Calculated properties

## ordered Mg0.5Cd0.5Sn0.5Ge0.5O3 (space group R3, #146)
r2SCAN+rVV10 results
remark: doubtful: it includes the strain energy of another functional's geometry
excess enthalpy over a mechanical mixture of R3 MgCdSn2O6 and R3 MgCdGe2O6: 13.41 meV atom⁻¹